With ωB97M-V/SMD//B3LYP-D4, we obtain for H$_3$PO$_4$-mediated Ga–O bond scission in the Ga$_2$O$_3$ model cluster GaF$_2$(H$_2$O)-OGa(OH)$_2$(H$_2$O) in water (1 M etchant, 3 more waters treated explicitly, bond from the metal to the incoming group forms first) (remark: this method missed its lab check; includes the metal's uptake of water; the metal may hold too few waters; forms with a further bridge, which can be much lower, were left out) a Gibbs energy of the reactant complex relative to the separated reactants (25 °C) of -40.7 kJ/mol, a Gibbs energy of the first transition state relative to the separated reactants (Ga-O forms, 25 °C) of -13.6 kJ/mol, a Gibbs energy of the intermediate relative to the separated reactants (with the bond whole and a new group other than water on the metal, 25 °C) of -57.5 kJ/mol, a Gibbs energy of the second transition state relative to the separated reactants (Ga-O breaks, 25 °C) of -25.7 kJ/mol and a Gibbs energy of the product complex relative to the separated reactants (25 °C) of -50.8 kJ/mol.
With r2SCAN with semicore states, we obtain for an O atom (bonded to 2 Ga and 1 Zn at 1.82 to 1.94 Å) in amorphous In-Ga-Zn oxide (In:Ga:Zn = 2:1:3) (defect-free, quenched sample 3) (remark: such values missed their lab check; a learned potential made the glass) a quadrupole coupling C_Q of ¹⁷O of 5.18 MHz.
Calculations on MeCpH adsorbed on Si-terminated ZrSi2(021) (axes c < a < b) (MeCpH: 1-methylcyclopentadiene) with detailed balance with unit sticking on optB88-vdW//rev-vdW-DF2 (remark: the same calculation in rev-vdW-DF2 missed its lab check on binding energies) yield a log10 of the desorption rate constant in s⁻¹ (200 °C) of 3.7, a log10 of the desorption rate constant in s⁻¹ (300 °C) of 6.3 and a log10 of the desorption rate constant in s⁻¹ (400 °C) of 8.1.
With optB86b-vdW, we obtain for parallel-stacked CdCl$_2$ on top of SnSe$_2$, halfway from AbC AbC to AbC BcA stacking (stacking order: bottom → top, anions: uppercase, in-plane lattices: strained to match) (remark: not checked against measurements; sensitive to the choice of valence shells) an energy relative to AbC AbC stacking of 15.38 meV per unit cell and an interlayer spacing between the facing atomic planes of 3.200 Å.